Formula & Case & Method & Remark & Result \\
\hline
α-cristobalite SiO2(101) with 4.9 single silanols per nm² & reaction O-Zr(MeCp)2(OMe)* + O3 → O-Zr(MeCp)(OMe)(MeCpO3)* (oxidant's insertion; following O-H* + Zr(MeCp)2Me(OMe) → O-Zr(MeCp)2(OMe)* + CH4; the grafted Zr is bonded to one O of the surface), 1.63 nm² cell & r2SCAN+rVV10 & - & ΔZPE‡ (transition state minus adsorbed state) 0.00 eV; difference in zero-point energy between the transition state and the separated reactants 0.05 eV; ZPE correction to the adsorption energy of the unreacted adsorbed state 0.08 eV; zero-point energy correction to the reaction energy from the separated reactants to the product 0.12 eV \\
bare TiN(100) & reaction SiHCl3 → SiHCl2* + Cl* (dissociative adsorption), 1.16 nm² cell & r2SCAN+rVV10 & - & ΔZPE‡ (transition state minus adsorbed state) -0.02 eV; difference in zero-point energy between the transition state and the separated reactants 0.02 eV; ZPE correction to the adsorption energy of the unreacted adsorbed state 0.03 eV; zero-point energy correction to the reaction energy from the separated reactants to the product 0.02 eV \\
clean Ge(111)-2×2 with adatoms & reaction SiCl4(g) → SiCl3* + Cl* (dissociative adsorption; SiCl3 goes to the Ge rest atom and Cl to the Ge adatom) at an adatom and the nearest rest atom (bare Ge and bare Ge), 1.66 nm² cell & r2SCAN+rVV10 & - & ΔZPE‡ (transition state minus adsorbed state) -0.01 eV; difference in zero-point energy between the transition state and the separated reactants 0.00 eV; ZPE correction to the adsorption energy of the unreacted adsorbed state 0.01 eV; zero-point energy correction to the reaction energy from the separated reactants to the product 0.02 eV \\
otherwise adsorbate-free AlN(10-10) surface & reaction Ga(CH3)3(g) + NH2* → NH(Ga(CH3)2)* + CH4(g) (exchange with a surface group; the two bonds swap partners) at a surface Al atom, with an H-terminated N neighbour, 1.23 nm² supercell & r2SCAN+rVV10 & other bonds change too; the reference surface relaxed to a lower form; the surface rearranged as it relaxed & ZPE correction to the forward barrier from an intermediate -0.14 eV; difference in zero-point energy between the transition state and the separated reactants -0.09 eV; zero-point energy correction to the reaction energy from the separated reactants to the separated products -0.04 eV \\
bare (100) facet of MgO & ligand transfer O* + MoF6 → O-MoF5* + F*, which hands F to a top Mg atom (originally bonded to 5 O), simulation cell with a 1.41 nm² cross-section parallel to the surface & r2SCAN+rVV10 & - & zero-point energy correction to the activation barrier, relative to the adsorbed state -0.06 eV; ΔZPE‡ (separated reactants → TS) 0.00 eV; ZPE correction to the adsorption energy before reaction 0.06 eV \\
hydroxylated monoclinic HfO2(-111), with 2.3 terminal OH and 2.3 bridging OH per nm² & reaction OH* + N2H4 → NHNH2* + H2O (surface group's replacement), 1.31 nm² cell & r2SCAN+rVV10 & - & zero-point correction to the barrier height measured from the adsorbed reactants -0.09 eV; zero-point vibrational energy (ZPVE) correction to the transition state energy with respect to the isolated reactants 0.02 eV; ZPE correction to the pre-reaction adsorption energy 0.11 eV; zero-point energy correction to the reaction energy (separated reactants to separated products) -0.03 eV \\
NH2/NH-terminated β-Si3N4(0001) (6.0 and 6.0 nm⁻², respectively) & reaction N-SiH(NH2)2* + NH3 → N-Si(NH2)3* + H2 (co-reactant's ligand exchange; following N-H* + SiH2Cl2 → N-SiH2Cl* + HCl and then N-SiH2Cl* + NH3 → N-SiH2(NH2)* + HCl and then N-SiH2(NH2)* + NH3 → N-SiH(NH2)2* + H2; the grafted Si is bonded to one NH of the surface), calculated in a cell of 1.50 square nanometers & r2SCAN+rVV10 & - & zero-point correction to the barrier height measured from the adsorbed reactants -0.06 eV; zero-point vibrational energy (ZPVE) correction to the transition state energy with respect to the isolated reactants 0.00 eV; ZPE correction to the pre-reaction adsorption energy 0.06 eV; zero-point energy correction to the reaction energy (separated reactants to separated products) -0.19 eV \\
clean AlAs(001)-c(4×4)β & reaction PH3(g) → PH2* + H* (dissociative adsorption) at the two atoms of one dimer (bare As and bare As), the dimer is the middle one of its block, 1.28 nm² cell & r2SCAN+rVV10 & - & zero-point correction to the barrier height measured from the adsorbed reactants -0.10 eV; zero-point vibrational energy (ZPVE) correction to the transition state energy with respect to the isolated reactants -0.06 eV; ZPE correction to the pre-reaction adsorption energy 0.04 eV \\
Ru(0001) with 1.0 I per nm² on its terrace & etch step *RuI + *I → RuI2(g) (the Ru is an adatom, and takes I from the terrace), 1.01 nm² cell & r2SCAN+rVV10 & the initial surface has a lower form & ΔZPE of the barrier -0.01 eV \\
Si(100)-(2×1), with one F on each dimer atom & etch step (*Si)2(*SiF)SiF + CF3(g) → (*Si)(*SiF)SiF(CF3) + *Si• (CF3• breaking the Si-Si back bond), 1.18 nm² cell & r2SCAN+rVV10 & - & ΔZPE‡ (relative to the adsorbed state) -0.01 eV; zero-point correction to the barrier measured from the separated reactants 0.01 eV; zero-point energy correction to the adsorption energy prior to reaction 0.02 eV; ZPE correction to the reaction energy (separated reactants → product) 0.03 eV \\
otherwise clean InSb(110) & reaction H* + H* → H2(g) (recombinative desorption) at two top atoms that face each other across a trough (In-H and Sb-H), 1.80 nm² cell & r2SCAN+rVV10 & - & ZPE correction to the barrier -0.08 eV; ZPE contribution to the reaction energy, taken to the separated products -0.06 eV \\